Within r²SCAN, a sheet of SnPt2S2TeSe3 is found to have a ΔE_mix vs. isostructural 2D SnPt2S2Se4 and 2D SnPt2S2Te4 of 5.685 meV atom⁻¹.
A sheet of SnPt2S2Te2Se2 was studied in r²SCAN, where its ΔE_mix vs. isostructural 2D SnPt2S2Se4 and 2D SnPt2S2Te4 equals 2.954 meV atom⁻¹.